Simulation summary

Task: estimate the MACE-MPA-0 (machine-learned potential) result for HfWC (Pnma).
Answer: volume 14 Å³/atom

Q: What does r2SCAN give for Ni4SiGe (P-6m2)?
A: The volume is 11 Å³/atom.

Q: What does PBE give for In3P2As (P3m1)?
A: The volume is 27 Å³/atom.

Task: estimate the SevenNet-0 (machine-learned potential) result for Ga₇P₅As₂ (R3m) (-1.5% biaxial strain in the (10-10) plane).
Answer: volume 21 Å³/atom